DFT results

Within TASK, ZrHgF₆ in #148 (remark: doubtful) is found to have a hole mass (harmonic mean over directions) of 1.134 m_e.